Gd$_{2}$Pd$_{6}$In (space group P-3m1, No. 164), uniaxially strained by -1.5% along [0001] / PBEsol (remark: doubtful) / near-Fermi-level density of states (DOS, window half-width ≈ 0.2 eV) 0.387 states/eV per atom